DFT results

RPBE gives S diffusion along the coincident-site Ir(111)/SiO$_{2}$(0001) heterointerface (O-terminated α-quartz SiO$_{2}$) (lattices matched 13:4 by surface cells, in-plane rotation 13.9°, SiO$_{2}$ lattice strained to fit by -0.4% and -0.4%) (remark: the same calculation in r2SCAN missed its lab check; an idealized interface) an activation energy for migration of the S–vacancy pair on Ir sites along [$\bar{1}$01] of 2.41 eV, an activation energy for migration of the S–vacancy pair on Ir sites along [1$\bar{2}$1] of 2.41 eV, a sulfur interstitial or interstitialcy migration barrier in the [$\bar{1}$01] direction of 1.55 eV and a sulfur interstitial or interstitialcy migration barrier in the [1$\bar{2}$1] direction of 1.55 eV.

r2SCAN gives S diffusion along the Σ9 (114)[1-10] symmetric tilt grain boundary in fcc Ir (remark: this method missed its lab check) an activation energy for migration of the S–vacancy pair on Ir sites along [1$\bar{1}$0] of 1.49 eV, an activation energy for migration of the S–vacancy pair on Ir sites along [22$\bar{1}$] of 2.78 eV, a sulfur interstitial or interstitialcy migration barrier in the [1$\bar{1}$0] direction of 0.93 eV and a sulfur interstitial or interstitialcy migration barrier in the [22$\bar{1}$] direction of 3.45 eV.